DFT results

Formula & System & Method & Remark & Result \\
\hline
gaseous CF2ClBr & name: bromochlorodifluoromethane & r²SCAN-D4//ωB97X-D3(BJ) & - & adiabatic ionisation energy 10.73 eV \\
C in place of one Ni atom 0.7 Å below the Ni-terminated δ-Ni2Si(100) surface & axes b < a < c, C relaxes off the site & r²SCAN+rVV10 on rescaled rev-vdW-DF2 geometries & the same calculation in rev-vdW-DF2 missed its lab check on pure metals & E$_{seg}$ (vs. equivalent site 3.8 Å deep, negative when this site is preferred) -0.33 eV \\
wurtzite AlN with Li on 16.7% of the cation sites and Ta on 16.7% of the cation sites & stress-free, one quasi-random Al32Li8Ta8N48 cell, single domain & DFT-PBEsol & not checked against measurements; functionals disagree widely & e33 piezoelectric coefficient 4.28 C m⁻² \\
PtSe$_2$/PtSe$_2$ bilayer in AbC CbA registry with the top layer rotated in plane by 180° & under -2% biaxial strain, stacking listed bottom to top, anions in uppercase & HSE06-D3(BJ) on r²SCAN+rVV10 geometries & not checked against measurements; sensitive to the layer spacing, which this method didn't relax & energy referenced to the AbC AcB stacking order 186.85 meV per unit cell \\
the aqueous cleavage of the Si-Si bond of SiH2(SiH3)-SiH3 (a cluster model of silicon) by HF2⁻ with NH4⁺ & 3 further explicit waters, etchant at 1 mol/L, its parts already together, an alternative to the lowest path found, direct path with no adduct & DLPNO-CCSD(T)/CBS//B3LYP-D4 plus ωB97M-V/SMD solvation & this method missed its lab check & Gibbs free energy barrier at 25 °C (largest rise from the reactants or any preceding minimum) 117.0 kJ mol⁻¹ \\
rutile (titanium dioxide) & H$_\text{i}$ center, charge 0, spin 1/2, about C1 symmetry, nucleus: H with 1 O at 0.98 Å and 1 Ti at 2.39 Å, part of the defect, 2.5 Å from the atom with the most spin & DD-PBE0 on HSE06 geometries & - & ¹H isotropic hyperfine coupling constant -0.02 MHz; ¹H anisotropic hyperfine constant b (A∥ = a + 2b) 3.10 MHz; N↑ − N↓ in the atom's Voronoi cell 0.002 electrons \\
a-SiO$_2$ surface at a free OH coverage of 1.4 per nm² & one impact of a neutral 15 eV Ar atom, incident along the normal, aimed at a point 0.1 Å from the middle of the widest gap between the top atoms, on a line that passes 0.78 Å from O 3.4 Å below the top and 1.48 Å from Si 3.7 Å below the top, slab at 0 K & PBEsol molecular dynamics & not checked against measurements; one trajectory, not a mean; a learned potential made the glass & Ar kinetic energy after reflection 1.70 eV; kinetic energy of reflected argon normalised to its impact energy (E/E$_0$) 11.3 % \\
Ga$_2$O$_3$ with an amorphous structure & O atom (bonded to 4 Ga; 2.39 Å from the defect) at an O vacancy holding one H (charge +1; as H on metal; the missing O was bonded to 3 Ga; nearest metals Ga at 1.7 Å, Ga at 2.0 Å, Ga at 2.0 Å, Ga at 2.9 Å and Ga at 3.1 Å) & LAK on r²SCAN geometries & such values missed their lab check; a learned potential made the glass & ¹⁷O quadrupole coupling constant (C_Q) 3.74 MHz \\